## (101)-oriented α-cristobalite SiO2 with a single-silanol surface concentration of 4.9 × 10¹⁴ cm⁻², C atom (in C3H9O4Si; bonded to 3 H and Si) of the adsorbed product of the step O-SiMe2(OMe)* + O3 → O-SiMe(OMe)(OOOMe)* (earlier: SiMe2(OMe)2 binds at O-H and loses OMe as MeOH), coverage 0.61 × 10¹⁴ cm⁻²
PBEsol ΔSCF on r²SCAN+rVV10 geometries results
remark: its lab check passed, but had no case like this; the product may have lower forms
core-level C 1s binding energy (from the vacuum level of the adsorbate-free surface, calibrated to one measured line): 290.34 eV